Calculated properties

amorphous Al2O3 with 7.2 OH per nm², reaction O-H* + MoCl5 → O-MoCl4* + HCl at a full inhibitor layer of butylphosphonic acid (bound by BuPO3H2 + OH* → PC4H10O3* + H2O; 5.4 per nm²), 1.11 nm² cell, gas at 10 Pa | transition-state theory on HSE06-D3(BJ)//r2SCAN+rVV10 (remark: not checked against measurements; from a constrained structure, not a true saddle; one patch of a glass that a learned potential made; the reference layer relaxed to a lower form; the slab has a lower form; with estimated vibrations) | log10 of the rate constant of the reaction from the adsorbed state in s⁻¹ (400 °C): -61.1
hydrogen at an interstitial site near the junction of orthorhombic-phase Hf0.5Zr0.5O2(100) and amorphous SiO2, 4.0 Å into the orthorhombic Hf0.5Zr0.5O2 from interface 2, bonded to 1 O at charge +1, bonded to 2 Hf + 1 Zr at charge -1 | HISS (remark: one site in one model; a metastable level in HSE06; the H stays a proton, with its electrons on the stack's own atoms; the same calculation in HSE06 missed its lab check) | transition level above valence band of orthorhombic Hf0.5Zr0.5O2 (+1/0): 5.66 eV | transition level above valence band of orthorhombic Hf0.5Zr0.5O2 (0/-1): 3.57 eV
gas-phase dissociative ionization e⁻ + RhCp(CO)(OH2) → RhCp(CO)⁺ + H2O + 2 e⁻ | B2GP-PLYP-D3(BJ)//ωB97X-D3(BJ) (remark: not checked against measurements) | thermochemical threshold energy at 0 K: 7.68 eV
(Mg + Ta)-doped rutile TiO2 (12-f.u. cell, Ti sites substituted with 2 Mg and 4 Ta), lowest arrangement found, stress-free, space group Cmmm | r2SCAN+rVV10 (remark: not checked against measurements) | mean bond length of Ti: 1.953 Å | shortest bond of Ti: 1.880 Å | effective coordination number of Ti: 5.8 | largest displacement of Ti from its ideal site: 0.09 Å | mean bond length of Mg: 2.069 Å | shortest bond of Mg: 2.048 Å
reaction Ir(acac)3(g) + 11/6 (CH3)3CNH2(g) → Ir(s) + 6 CH3C(CH2)OH(g) + 5/6 CH3CCH(g) + 11/6 HCN(g), acac: acetylacetonate | optB88-vdW//rev-vdW-DF2 (remark: this method missed its lab check, putting depositions too far uphill) | electronic reaction energy: 8.07 eV | reaction free energy with each gas at 1 bar (200 °C): 2.55 eV | reaction free energy with each gas at 1 bar (300 °C): 1.51 eV | reaction free energy with each gas at 1 bar (400 °C): 0.48 eV
H interstitial near the interface between HfO2/SiO2 and Si0.75Ge0.25(001) strained to Si, within Si0.75Ge0.25 at 0.4 Å from interface 4, formed by its lower (001) surface and SiO2, with bonds to 2 Si and 1 Si in charge states +1 and -1, respectively | TASK (remark: one site in one model; its depth differs with its charge; the same calculation in HSE06 missed its lab check) | effective correlation energy U (charge 0): -1.89 eV
amorphous InGaZnO4, O atom (bonded to 2 Ga and 2 Zn; to 2 Ga and 1 Zn without the defect; 3.63 Å from the defect) at interstitial H (charge -1; as a hydroxyl; nearest metals Zn at 2.3 Å, In at 2.4 Å, Zn at 2.4 Å, Zn at 2.5 Å and Zn at 2.8 Å) | DFT-r2SCAN (remark: not checked against measurements; a learned potential made the glass; it may ionize in a larger cell; metals trap two of the electrons, and in HSE06 such forms are almost never as stable as charge +1; includes a lasting rearrangement of the glass; without the cell's charged background, about 0.2 eV higher per unit of positive charge; with the core hole its sign may differ) | initial-state O 1s binding-energy shift (relative to its element's mean in the defect-free film): 0.10 eV | initial-state O 1s binding-energy shift (relative to the same atom without the defect): 0.05 eV
3C-silver | TASK (remark: not checked against measurements) | product ρλ of resistivity and mean free path (constant mean free path): 8.49 ×10⁻¹⁶ Ω m²
ordered Hf0.5Zr0.5O2 [Pc], Mg-for-Hf substitution (Mg(Hf)), polar orthorhombic phase, Hf and Zr in alternate (001) planes, charge -2, atom: Hf with 7 O at 2.05 to 2.28 Å, 3.6 Å from the defect | PBEsol ΔSCF on r2SCAN geometries (remark: such values missed their lab check, which had only other elements; the frozen core may make Hf's shifts 10 to 20% too large) | core-level Hf 4f binding-energy shift (relative to the perfect crystal): -0.40 eV
the aqueous oxidation of the Si-Ge bond of Si(GeH3)2F-GeH3 (a cluster model of SiGe) by peracetic acid, 3 further explicit waters, etchant at 1 mol/L, multistep oxidation | ωB97M-V/C-PCM//B3LYP-D4 (remark: this method missed its lab check; the change with temperature is unreliable; ωB97M-V's barriers for Ge and SiGe are far above those from measured etch rates) | log10 of the Eyring rate per bond in s⁻¹ (80 °C, 1 mol/L of etchant): -2.3
Ag_6/(2×2)-O/Ru(0001) (θ_O = 0.25 ML, O at hcp sites), most stable configuration found, no reaction with the surface | r2SCAN+rVV10 (remark: this method missed its lab check; a larger cell may hold a lower, longer shape; the slab's magnetism may be an artefact) | binding energy per atom against isolated adatoms (positive if bound): 0.20 eV | energy to detach one atom as an isolated adatom: 0.23 eV | energy per atom relative to the bulk metal: 0.40 eV | binding energy per atom against free atoms (positive if bound): 2.77 eV | energy to split into adsorbed clusters of 4 and 2 atoms: 0.30 eV | energy to split into adsorbed clusters of 3 and 3 atoms: -0.04 eV
Al(CH3)2Cl + Si2H6 → AlH(CH3)2 + SiH3SiH2Cl (gas-phase ligand exchange) | ωB97M-V//ωB97X-D3(BJ) | Eckart tunneling factor at the highest transition state (100 °C): 1 | Eckart tunneling factor at the highest transition state (200 °C): 1 | Eckart tunneling factor at the highest transition state (300 °C): 1 | Eckart tunneling factor at the highest transition state (400 °C): 1